1. AgCl (P63/mmc): DFT (PBEsol) (remark: doubtful: it includes the strain energy of another functional's geometry) energy relative to the rocksalt structure 14.37 meV/atom
2. zinc-blende PbSe: GFN1-xTB (tight binding) energy relative to the rocksalt structure 194.7 meV/atom
3. GeTe (Ibam): MACE-MPA-0 (machine-learned potential) (remark: doubtful: it includes the strain energy of another functional's geometry) energy relative to the rocksalt structure 104.4 meV/atom
4. h-MgO (P63/mmc): DFT (PBEsol) energy relative to the rocksalt structure 64.74 meV/atom